First-principles data

compound & case & method & remark & ΔE_seg for the most stable segregation site, bulk Mo substitutional reference (negative = attractive) [eV] \\
\hline
Ru at a Σ = 5 (001) twist boundary in bcc Mo & areal solute density 1/0.99 nm⁻² & RPBE & the same calculation in r2SCAN missed its lab check & -1.06 \\
Si at the coincidence interface of Mo(110) with TiN(001) & one solute atom per 0.84 nm², matched at 12:10 surface cells, rotated by 26.2°, TiN strained by -1.9% and -4.1% & DFT-PBEsol & not checked against measurements; an idealized interface, with no sites tried inside the TiN & -1.48 \\